Q: What does r2SCAN give for a Zn atom (neighbours O at 1.87, 1.92, 1.94 and 2.46 Å; nearest metal Ga at 2.82 Å; 2.81 Å from the defect) at interstitial H (charge +1; as a hydroxyl; nearest metals Ga at 2.3 Å, Ga at 2.5 Å, Ga at 2.5 Å, Ga at 2.7 Å and Zn at 2.8 Å) in amorphous gallium-zinc oxide (2:1 Ga:Zn) (remark: such values missed their lab check; a learned potential made the glass; includes a lasting rearrangement of the glass)?
A: The ⁶⁷Zn quadrupolar coupling constant C_Q is 42.8 MHz and the quadrupolar asymmetry parameter ηQ is 0.56.

Q: What does HSE06 on r2SCAN geometries give for a Zn atom (bonded to 4 O; 3.59 Å from the defect) at interstitial H (charge +1; as a hydroxyl; nearest metals In at 2.5 Å, Zn at 2.5 Å, Zn at 2.5 Å, Ga at 2.8 Å and Zn at 3.1 Å) in amorphous form of InGaZnO4 (remark: such values missed their lab check; a learned potential made the glass)?
A: The ⁶⁷Zn quadrupolar coupling constant C_Q is 21.0 MHz.

Q: What does r2SCAN give for a Zn atom (bonded to 4 O; 3.72 Å from the defect) at an O vacancy holding two H (charge 0; as two H on metals; the missing O was bonded to 2 Ga and 1 Zn; nearest metals Ga at 1.8 Å, Ga at 2.1 Å, Zn at 2.1 Å, Ga at 3.5 Å and Zn at 3.7 Å) in amorphous Ga-Zn oxide (Ga:Zn = 1:1) (remark: such values missed their lab check; a learned potential made the glass)?
A: The ⁶⁷Zn quadrupolar coupling constant C_Q is 25.9 MHz and the quadrupolar asymmetry parameter ηQ is 0.59.

Q: What does r2SCAN with semicore states give for a Zn atom (bonded to 4 O at 1.93 to 2.03 Å) in amorphous gallium-zinc oxide (1:5 Ga:Zn) (sample 7, generated by quenching, no defect introduced) (remark: such values missed their lab check; a learned potential made the glass)?
A: The ⁶⁷Zn quadrupolar coupling constant C_Q is 15.8 MHz.

Task: estimate the HSE06 on r2SCAN geometries result for a Zn atom (bonded to 4 O; 3.35 Å from the defect) at an O vacancy holding two H (charge +2; as one H on metal and a hydroxyl; the missing O was bonded to 2 In and 2 Zn; nearest metals Zn at 1.8 Å, In at 2.4 Å, In at 2.4 Å, Zn at 2.8 Å and Zn at 3.6 Å) in amorphous indium-zinc oxide (1:5 In:Zn) (remark: such values missed their lab check; a learned potential made the glass).
Answer: ⁶⁷Zn quadrupolar coupling constant C_Q -22.7 MHz

Q: What does LAK on r2SCAN geometries give for a Zn atom (bonded to 4 O; to 5 O without the defect; 3.85 Å from the defect) at an O vacancy (charge +2; the missing O was bonded to 1 In and 2 Ga; nearest metals Ga at 2.2 Å, In at 2.2 Å, Ga at 2.8 Å, Zn at 3.0 Å and In at 3.1 Å) in amorphous In-Ga-Zn oxide (In:Ga:Zn = 2:3:1) (remark: such values missed their lab check; a learned potential made the glass)?
A: The ⁶⁷Zn quadrupolar coupling constant C_Q is 27.2 MHz.

Q: What does LAK on r2SCAN geometries give for a Zn atom (bonded to 4 O; 2.37 Å from the defect) at interstitial H (charge +1; as a hydroxyl; nearest metals Zn at 2.3 Å, Zn at 2.4 Å, Zn at 2.5 Å, In at 2.6 Å and Zn at 2.7 Å) in amorphous indium-zinc oxide (1:2 In:Zn) (remark: such values missed their lab check; a learned potential made the glass; includes a lasting rearrangement of the glass)?
A: The ⁶⁷Zn quadrupolar coupling constant C_Q is -15.9 MHz.

Task: estimate the HSE06 on r2SCAN geometries result for a Zn atom (bonded to 4 O; 2.78 Å from the defect) at an O vacancy (charge +2; the missing O was bonded to 2 In and 2 Zn; nearest metals In at 2.1 Å, Zn at 2.4 Å, In at 2.6 Å, Zn at 2.8 Å and Zn at 2.8 Å) in amorphous oxide with a metal composition of In:Ga:Zn = 5:1:3 (remark: such values missed their lab check; a learned potential made the glass; includes a lasting rearrangement of the glass).
Answer: ⁶⁷Zn quadrupolar coupling constant C_Q 28.8 MHz

Task: estimate the r2SCAN with semicore states result for a Zn atom (bonded to 4 O at 1.88 to 2.04 Å) in amorphous indium-zinc oxide (1:3 In:Zn) (sample 6, generated by quenching, no defect introduced) (remark: such values missed their lab check; a learned potential made the glass).
Answer: ⁶⁷Zn quadrupolar coupling constant C_Q 16.2 MHz

Task: estimate the HSE06 on r2SCAN geometries result for a Zn atom (bonded to 4 O; 3.39 Å from the defect) at interstitial H (charge -1; as a hydroxyl; nearest metals Zn at 2.5 Å, Zn at 2.5 Å, Zn at 2.7 Å, Ga at 2.8 Å and In at 3.1 Å) in amorphous oxide with a metal composition of In:Ga:Zn = 1:1:2 (remark: such values missed their lab check; a learned potential made the glass; it may ionize in a larger cell; metals trap two of the electrons, and in HSE06 such forms are almost never as stable as charge +1; includes a lasting rearrangement of the glass).
Answer: ⁶⁷Zn quadrupolar coupling constant C_Q 20.5 MHz

Q: What does HSE06 on r2SCAN geometries give for a Zn atom (bonded to 4 O; 3.16 Å from the defect) at an O vacancy (charge +2; the missing O was bonded to 1 Ga and 2 Zn; nearest metals Zn at 2.1 Å, Zn at 2.3 Å, Ga at 2.9 Å, Zn at 3.1 Å and Zn at 3.2 Å) in amorphous oxide with a metal composition of In:Ga:Zn = 1:1:4 (remark: such values missed their lab check; a learned potential made the glass; the sign means little, as η is near 1)?
A: The ⁶⁷Zn quadrupolar coupling constant C_Q is 14.6 MHz.

Q: What does r2SCAN with semicore states give for a Zn atom (bonded to 5 O at 1.90 to 2.18 Å) in amorphous In-Ga-Zn oxide (In:Ga:Zn = 3:2:1) (defect-free, quenched sample 8) (remark: such values missed their lab check; a learned potential made the glass)?
A: The ⁶⁷Zn quadrupolar coupling constant C_Q is 8.6 MHz.

Q: What does LAK on r2SCAN geometries give for a Zn atom (bonded to 4 O; 3.47 Å from the defect) at interstitial H (charge +1; as a hydroxyl; nearest metals Ga at 2.4 Å, Zn at 2.4 Å, Zn at 2.5 Å, Zn at 2.9 Å and Zn at 3.0 Å) in amorphous Ga-Zn oxide (Ga:Zn = 1:2) (remark: such values missed their lab check; a learned potential made the glass; includes a lasting rearrangement of the glass; the sign means little, as η is near 1)?
A: The ⁶⁷Zn quadrupolar coupling constant C_Q is 22.3 MHz.

Q: What does HSE06 on r2SCAN geometries give for a Zn atom (bonded to 3 O; to 5 O without the defect; 2.33 Å from the defect) at an O vacancy holding two H (charge +2; as one H on metal and a hydroxyl; the missing O was bonded to 1 Ga and 3 Zn; nearest metals Zn at 1.9 Å, Zn at 2.0 Å, Zn at 2.3 Å, Ga at 3.1 Å and Zn at 3.4 Å) in amorphous oxide with a metal composition of In:Ga:Zn = 2:1:3 (remark: such values missed their lab check; a learned potential made the glass)?
A: The ⁶⁷Zn quadrupolar coupling constant C_Q is 40.5 MHz.

Task: estimate the LAK on r2SCAN geometries result for a Zn atom (bonded to 4 O; 3.02 Å from the defect) at interstitial H (charge -1; as H on metal; nearest metals Ga at 1.6 Å, Ga at 2.3 Å, Ga at 2.8 Å, Ga at 2.9 Å and Zn at 3.0 Å) in amorphous gallium-zinc oxide (5:1 Ga:Zn) (remark: such values missed their lab check; a learned potential made the glass; usually not the lowest form at this charge; the sign means little, as η is near 1).
Answer: ⁶⁷Zn quadrupolar coupling constant C_Q 11.5 MHz

Q: What does r2SCAN give for a Zn atom (bonded to 4 O; 2.88 Å from the defect) at an O vacancy holding two H (charge 0; as two H on metals; the missing O was bonded to 3 Ga; nearest metals Ga at 2.1 Å, Ga at 2.3 Å, Ga at 2.9 Å, Zn at 3.0 Å and Ga at 3.2 Å) in amorphous oxide with a metal composition of In:Ga:Zn = 1:4:1 (remark: such values missed their lab check; a learned potential made the glass; includes a lasting rearrangement of the glass)?
A: The ⁶⁷Zn quadrupolar coupling constant C_Q is 8.8 MHz and the quadrupolar asymmetry parameter ηQ is 0.36.

Q: What does LAK on r2SCAN geometries give for a Zn atom (bonded to 4 O at 1.91 to 2.10 Å) in amorphous oxide with a metal composition of In:Ga:Zn = 1:2:1 (sample 6, generated by quenching, no defect introduced) (remark: such values missed their lab check; a learned potential made the glass)?
A: The ⁶⁷Zn quadrupolar coupling constant C_Q is 24.0 MHz.

Task: estimate the r2SCAN result for a Zn atom (bonded to 4 O; 3.39 Å from the defect) (the lower in coupling of 2 such) at an O vacancy holding one H (charge -1; as H on metal; the missing O was bonded to 1 Ga and 2 Zn; nearest metals Ga at 1.8 Å, Zn at 1.9 Å, Zn at 2.5 Å, Ga at 2.9 Å and Zn at 3.4 Å) in amorphous oxide with a metal composition of In:Ga:Zn = 1:3:6 (remark: such values missed their lab check; a learned potential made the glass; it may ionize in a larger cell; metals trap two of the electrons, and in HSE06 such forms are almost never as stable as charge +1).
Answer: ⁶⁷Zn quadrupolar coupling constant C_Q 13.3 MHz and quadrupolar asymmetry parameter ηQ 0.37

Task: estimate the HSE06 on r2SCAN geometries result for a Zn atom (bonded to 5 O; to 6 O without the defect; 2.72 Å from the defect) at an O vacancy (charge 0; the missing O was bonded to 2 In and 2 Zn; nearest metals In at 1.6 Å, In at 1.9 Å, Zn at 2.3 Å, Zn at 2.7 Å and Zn at 2.9 Å) in amorphous In-Ga-Zn oxide (In:Ga:Zn = 5:1:6) (remark: such values missed their lab check; a learned potential made the glass).
Answer: ⁶⁷Zn quadrupolar coupling constant C_Q -22.2 MHz

Q: What does r2SCAN give for a Zn atom (bonded to 5 O; 3.50 Å from the defect) at an O vacancy with one H 2.8 Å away (charge -1; as H on metal; the missing O was bonded to 3 In; the metals nearest to the vacant site are In at 1.4 Å, Zn at 2.0 Å, Zn at 2.4 Å, In at 2.5 Å and Zn at 3.2 Å) in amorphous In-Zn oxide (In:Zn = 2:1) (remark: such values missed their lab check; a learned potential made the glass; the structure isn't a minimum in HSE06; it may ionize in a larger cell; metals trap two of the electrons, and in HSE06 such forms are almost never as stable as charge +1)?
A: The ⁶⁷Zn quadrupolar coupling constant C_Q is -18.5 MHz and the quadrupolar asymmetry parameter ηQ is 0.28.

Q: What does r2SCAN give for a Zn atom (bonded to 4 O; 3.81 Å from the defect) (the lower in coupling of 2 such) at an O vacancy (charge 0; the missing O was bonded to 2 Ga and 1 Zn; nearest metals Ga at 1.5 Å, Ga at 1.6 Å, Zn at 1.9 Å, Ga at 3.5 Å and Zn at 3.5 Å) in amorphous oxide with a metal composition of In:Ga:Zn = 1:3:2 (remark: such values missed their lab check; a learned potential made the glass)?
A: The ⁶⁷Zn quadrupolar coupling constant C_Q is -26.8 MHz and the quadrupolar asymmetry parameter ηQ is 0.57.

Q: What does HSE06 on r2SCAN geometries give for a Zn atom (bonded to 5 O; 3.69 Å from the defect) at an O vacancy holding two H (charge +2; as one H on metal and a hydroxyl; the missing O was bonded to 4 In; nearest metals In at 2.1 Å, In at 2.3 Å, In at 2.3 Å, In at 2.6 Å and Ga at 3.5 Å) in amorphous oxide with a metal composition of In:Ga:Zn = 3:1:2 (remark: such values missed their lab check; a learned potential made the glass)?
A: The ⁶⁷Zn quadrupolar coupling constant C_Q is 18.1 MHz.